Calculated properties

formula & space group & system & functional & result \\
\hline
Pd$_4$WV(110) surface & P4/mmm & 7.7 Å film & N12 & electron work function 4.30 eV \\
GaNi$_2$La & - & film with its surfaces parallel to the (10-10) planes, about 11 Å thick (on the ordered crystal's own axes), with Y for the outermost La & GGA-PBEsol & mean density of states in a window of roughly ±0.2 eV centred on E$_F$ 0.784 states/eV per atom \\